First-principles data

## BaSrHf2O6 in No. 123, P4/mmm chemical order, 67% hetero-pairs
PBEsol results
energy per atom referenced to the P4/mmm-ordered phase with 33% unlike pairs: 2.016 meV per atom

## barium ferroniobate in No. 139
r2SCAN results
remark: doubtful: it includes the strain energy of another functional's geometry
energy per atom referenced to the P4/mmm-ordered phase with 33% unlike pairs: -40.16 meV per atom